DFT results

| Formula | System | Theory | Remark | Result |
|---|---|---|---|---|
| an O vacancy with added N near the interface of amorphous Al2O3 on amorphous InGaZn4O7 | 1.0 Å into the amorphous InGaZn4O7 from interface 1 | HSE06 hybrid DFT | one site in one model; this method missed its lab check | 14N isotropic hyperfine interaction at the main spin-bearing atom, charge state +2 35.1 MHz |
| N-decorated O vacancy near the interface of amorphous SiO2 on amorphous InGaZnO4 (interface model 2) | 3.2 Å from interface 1 on the amorphous InGaZnO4 side | HSE06 hybrid DFT | one site in one model; this method missed its lab check | 14N isotropic hyperfine interaction at the main spin-bearing atom, charge state 0 34.3 MHz |
| V_O + N near the interface of a-Al2O3 on bixbyite In2O3(001) | 7.3 Å inside the bixbyite In2O3 layer, measured from interface 1 | HSE06 hybrid DFT | one site in one model; this method missed its lab check | 14N isotropic hyperfine interaction at the main spin-bearing atom, charge state +2 27.4 MHz |
| single oxygen vacancy with an added NH unit near the amorphous HfO2/amorphous InGaZn4O7 heterointerface | 0.2 Å from interface 1 on the amorphous HfO2 side | HSE06 hybrid DFT | one site in one model; the passivant doesn't stay bonded at the defect; this method missed its lab check | 14N isotropic hyperfine interaction at the main spin-bearing atom, charge state +1 20.9 MHz |